Calculated properties

r2SCAN with HSE06 band edges gives Hf on K's site in K2HfH6 in P-62m a (−/0) acceptor level above the valence band of 4.38 eV and a (−/0) acceptor level below the conduction band of 0.50 eV.
r2SCAN with HSE06 band edges predicts that a hydrogen interstitial defect (H_i) in titanite-type CaAlTaO5 (in the growth limit that most favours this defect) has a ΔEf(q = +1) with the Fermi energy at the VBM of -2.40 eV and a ΔEf(q = -1) with the Fermi energy at the VBM of 6.38 eV.
DFT (r2SCAN) predicts that a neutral C vacancy in YCoC2 in Amm2 (C-rich) has a defect formation enthalpy ΔHf of 1.62 eV.
DFT (r2SCAN) gives Cr6C2N(10-10) surface in #162 (terminated by a half-occupied layer of Cr2N, with Cr2C beneath) a direction-averaged surface stress (tensile positive) of 0.7 N/m.